Computed values

With DFT-r2SCAN, we obtain for Ba2PbO3 [P-1] a 1D u_rms(Ba) at 0 K of 0.039 Å, a 1D u_rms(Pb) at 0 K of 0.035 Å and a 1D u_rms(O) at 0 K of 0.069 Å. Calculations on CdI2-type HfSe2 with r²SCAN+rVV10 yield a 1D u_rms(Hf) at 0 K of 0.035 Å and a 1D u_rms(Se) at 0 K of 0.040 Å. With r²SCAN+rVV10, we obtain for MgTe [R-3m] a 1D u_rms(Mg) at 0 K of 0.063 Å and a 1D u_rms(Te) at 0 K of 0.045 Å. With DFT-r2SCAN, we obtain for Be2PN3 [Cmc2_1] a 1D u_rms(Be) at 0 K of 0.057 Å, a 1D u_rms(P) at 0 K of 0.035 Å and a 1D u_rms(N) at 0 K of 0.046 Å.